r2SCAN predicts that Mn₄Fe₂Sb₃ in P-4m2 has an electronic density of states at the Fermi level N(EF) of 0.27 per eV per atom.

r2SCAN gives Ag₂Au₆Ge in Cmmm an electronic density of states at the Fermi level N(EF) of 0.31 per eV per atom.

r2SCAN predicts that NiCu₆Ga in I4/mmm has an electronic density of states at the Fermi level N(EF) of 0.35 per eV per atom.

r2SCAN gives ZrPS in Immm an electronic density of states at the Fermi level N(EF) of 0.17 per eV per atom.

r2SCAN gives VFeNi₂ in P4/mmm an electronic density of states at the Fermi level N(EF) of 0.73 per eV per atom.

r2SCAN gives Ni₄Ir₂GaSi in P-4m2 an electronic density of states at the Fermi level N(EF) of 0.88 per eV per atom.

r2SCAN predicts that SrMgAgZn in R3m has an electronic density of states at the Fermi level N(EF) of 0.52 per eV per atom.

r2SCAN gives TiNbCAs in P6₃mc an electronic density of states at the Fermi level N(EF) of 0.21 per eV per atom.

r²SCAN+U predicts that Co₄AmO₈ in C2/m has an electronic density of states at the Fermi level N(EF) of 0.33 per eV per atom.

r2SCAN gives LaMnSe3 in Pnma an electronic density of states at the Fermi level N(EF) of 0.31 per eV per atom.

r2SCAN gives Y4Co3In16 in P4/mmm an electronic density of states at the Fermi level N(EF) of 0.24 per eV per atom.

r2SCAN gives Sc₂CuSb in Amm2 an electronic density of states at the Fermi level N(EF) of 0.68 per eV per atom.

r2SCAN predicts that Ca₂Co₂Rh₂IrB₄ in Fmmm has an electronic density of states at the Fermi level N(EF) of 0.41 per eV per atom.

r2SCAN gives La₂RuIr₃As₄ in P-4m2 an electronic density of states at the Fermi level N(EF) of 0.40 per eV per atom.

r2SCAN gives Zr₂Ni₄AlSb in P-3m1 an electronic density of states at the Fermi level N(EF) of 0.55 per eV per atom.

r2SCAN gives LiY₃Rh₂ in P-3m1 an electronic density of states at the Fermi level N(EF) of 0.50 per eV per atom.

r²SCAN+U gives BiCrBO₅ in C2/c an electronic density of states at the Fermi level N(EF) of 0.17 per eV per atom.

r2SCAN gives VW₃Cr₄ in P4/mmm an electronic density of states at the Fermi level N(EF) of 0.33 per eV per atom.

r2SCAN gives Ni₄Pt₃ in I4/mmm an electronic density of states at the Fermi level N(EF) of 0.84 per eV per atom.

r2SCAN gives PtAuZn₄ in C2/m an electronic density of states at the Fermi level N(EF) of 0.29 per eV per atom.

r2SCAN predicts that YMgZnGa in F-43m has an electronic density of states at the Fermi level N(EF) of 0.24 per eV per atom.

r2SCAN gives Zr₄FeCoAs₂ in Pm an electronic density of states at the Fermi level N(EF) of 0.54 per eV per atom.

r2SCAN gives FeNi₅ in C2/m an electronic density of states at the Fermi level N(EF) of 0.80 per eV per atom.

r2SCAN predicts that Ba3Ga2Al2 in Immm has an electronic density of states at the Fermi level N(EF) of 0.82 per eV per atom.